Calculated properties

wurtzite-type Al0.75Sc0.25N with gallium substituted on 16.7% of the cation sites, (0001) film at -3% biaxial strain, one quasi-random Al28Sc12Ga8N48 cell by r²SCAN+rVV10 (remark: not checked against measurements) => v_L along c at constant D 9.44 km/s
gas-phase reaction Sc(nacnac)3 → Sc(nacnac)2 + nacnac, nacnac: N,N'-dimethyl-2,4-pentanediiminato by ωB97M(2)//PBE0-D3(BJ) (remark: not checked against measurements; the functionals disagree widely) => bond dissociation enthalpy (BDE) at 298 K 443.7 kJ mol⁻¹
free-standing TiO2 in the rutile structure (P42/mnm, (100) slab, thickness = 6 cation layers), 2×2 cell, with 3 HCl taken up on each face per 54 Å² cell by PBEsol on r²SCAN+rVV10 geometries (remark: not checked against measurements; sensitive to the arrangement of H) => vacuum-level difference ΔE_vac between the two sides (absolute value) 0.07 eV
TiSi2(001) (Strukturbericht C54, clean surface), C atom (bonded to 3 H and Al, and to Ti of the surface) of intact adsorbed AlMe2Cl, coverage 0.64 per nm² by PBEsol ΔSCF on r²SCAN+rVV10 geometries (remark: not checked against measurements; the thin slab distorts; the surface is metastable, as it has a lower form; at best metastable, as a reacted form is lower) => C 1s core-electron binding energy shift (ΔCEBE) relative to C attached to 3 H and Al in an isolated (CH3)2AlCl molecule, once the adsorbate-free surface's work function is added -1.97 eV
Ag(111) (clean surface), ordered monolayer of the thiol C18H38S (R-SH → RS* + ½ H2, R = octadecyl), 3.97 molecules per nm², 2 per cell by optB88-vdW on rev-vdW-DF2 geometries (remark: not checked against measurements; without the metal adatoms that real thiolates bind) => reaction energy per molecule relative to the uncoated surface and gas-phase molecules (negative = favorable) -2.78 eV
SF3⁻ + O dissociation channel of electron attachment to an isolated SOF3 molecule by PBE0-D3(BJ)//ωB97X-D3(BJ) (remark: not checked against measurements) => thermochemical threshold at 0 K 1.25 eV
amorphous multicomponent oxide with In, Ga and Zn cations in a mole ratio of 1:3:2, Ga atom (bonded to 4 O; 3.44 Å from the defect) at an O vacancy (charge 0; the missing O was bonded to 1 In, 1 Ga and 2 Zn; nearest metals Ga at 1.5 Å, Zn at 1.5 Å, Zn at 2.3 Å, In at 2.7 Å and Ga at 3.4 Å) by LAK on r²SCAN geometries (remark: such values missed their lab check; a learned potential made the glass; the sign means little, as η is near 1) => ⁷¹Ga NMR quadrupolar coupling parameter C_Q 16.3 MHz
hydrogen interstitial (H_i) in a-InGaZnO4 quenched at a rate of 3 K/ps, mean over O sites bonded to 3 In + 1 Zn by r2SCAN (remark: a learned potential made the glass; not checked against measurements) => energy offset from the mean O site, q = +1 0.04 eV